Simulation summary

La₃As₂Te [#164], (10-12) surface plane / r²SCAN / work function: 2.84 eV